We ran DFT-r2SCAN on Ti₄CuNi₇Al₄ (P4̄3m, #215) (remark: doubtful) and found that its mixing energy relative to TiCu₂Al and TiNi₂Al in the Fm3̄m structure is 2.084 meV atom⁻¹.

When TiCuNiAl (F-43m) is calculated with DFT-r2SCAN (remark: doubtful), the mixing energy relative to TiCu₂Al and TiNi₂Al in the Fm3̄m structure is -14.01 meV atom⁻¹.